## PbBrI in R3m, nanosheet, 2 monolayers
GGA-PBE results
remark: doubtful
EA: 3.8 eV

## ordered ZnS$_{0.5}$Se$_{0.5}$ in R3m, (11$\bar{2}$0) facet, 4.0-Å-thick slab
HSE06@PBE results
EA: 3.1 eV

## Janus PtSSe, nanosheet, layer number N = 1
PBE+D3(BJ) results
remark: doubtful
EA: 4.8 eV

## chromium(III) oxychloride (CrOCl) in Pmmn, nanosheet, layer number N = 1
vdW-DF-C09 results
EA: 5.0 eV

## GeBiSbSe$_{4}$, nanosheet
vdW-DF2 results
remark: doubtful
EA: 5.0 eV

## gold(I) iodide (AuI) in P4$_{2}$/ncm, nanosheet, 3 monolayers
PBE+D3(BJ) results
EA: 3.4 eV

## 2H β-gallium selenide, nanosheet, layer number N = 1
PBEsol+D3 results
EA: 3.6 eV
measured: GaSe (phase not stated): electron affinity 3.35 eV

## Zr2SnPtSe8, sheet
DFT-LDA results
EA: 5.3 eV

## Lu2Si2O7 in C2/m, (110) surface, 10.6 Å film
AM05 results
EA: 2.2 eV

## antimony tribromide (SbBr$_{3}$) in R$\bar{3}$, nanosheet, 3 monolayers
DFT-LDA results
EA: 4.4 eV

## MgScGaO4 in R3m, (11-20) surface, 6.6 Å film
DFT-LDA results
EA: 3.0 eV

## CuInP2Se6 in P-31c, sheet, 2 layers
PBE+D3 results
EA: 4.8 eV

## GaAlO3 in R-3, (0001) surface, 4.5 Å film
GGA-PBE results
EA: 3.2 eV

## ordered Ga$_{0.4}$Al$_{0.6}$P$_{0.2}$Sb$_{0.8}$ in R3m, (11$\bar{2}$0) facet, 4.2-Å-thick slab
r²SCAN results
EA: 3.7 eV

## Ga2SeS in P-3m1, sheet, 4 layers
DFT-LDA results
EA: 4.3 eV

## GST124 (GeSb$_{2}$Te$_{4}$) in R3m, nanosheet, layer number N = 1
HSE results
remark: doubtful
EA: 4.7 eV

## BiSbTe$_{3}$ in P2/m, nanosheet, 2 monolayers
PBE+D3(BJ) results
EA: 4.3 eV

## ordered Mg$_{0.5}$Zn$_{0.5}$F$_{2}$ in Cmmm, (100) facet, 13.4-Å-thick slab
PBE0@PBE results
EA: 3.8 eV

## ordered ZnSe$_{0.5}$Te$_{0.5}$ in P3m1, (11$\bar{2}$0) facet, 6.3-Å-thick slab
HSE06@PBE results
EA: 3.2 eV

## YScO$_{3}$ in C2/m, (100) facet, 5.8-Å-thick slab
GGA-PBEsol results
EA: 2.0 eV

## alpha-Sn in Fd-3m, (111) surface, 7.5 Å film, hydrogen-capped
GGA-PBEsol results
EA: 4.4 eV

## CdPbSSe in P3m1, (11$\bar{2}$0) facet, 8.1-Å-thick slab
GGA-PBE results
EA: 4.0 eV

## 1T-hafnium diselenide, nanosheet, layer number N = 1
r²SCAN+rVV10 results
EA: 5.0 eV

## Sb2SeTe2 in R3m, sheet, 2 layers
HSE06@PBE results
remark: doubtful
EA: 4.7 eV

## CuPt-ordered InGaP2 in R3m, (11-20) surface, 6.0 Å film
PBEsol+D3(BJ) results
EA: 4.9 eV

## Sn2SSe, sheet
GGA-PBEsol results
remark: doubtful: the k-points may have missed a band edge, or a crossing of bands
EA: 3.3 eV

## CdHgSeTe in P3m1, (11-20) surface, 8.9 Å film
DFT-LDA results
EA: 4.7 eV

## SnGe2SeTe2 in Cm, (010) surface, 10.4 Å film
HSE06@PBE results
EA: 4.0 eV

## wurtzite CdTe in P63mc, (10-10) surface, 12.1 Å film
WC results
EA: 4.2 eV
measured: CdTe (zinc blende, F-43m): electron affinity 4.28 eV (300 K)

## rutile tin dioxide, (100) facet, 7.2-Å-thick slab
GGA-PBE results
EA: 6.4 eV
measured: SnO2 (P42/mnm): electron affinity 4.3 eV

## ordered W$_{0.5}$Mo$_{0.5}$Te$_{2}$ in Pmmn, nanosheet, 2 monolayers
GGA-PBE results
EA: 3.7 eV

## WS2, sheet
GGA-PBE results
EA: 3.9 eV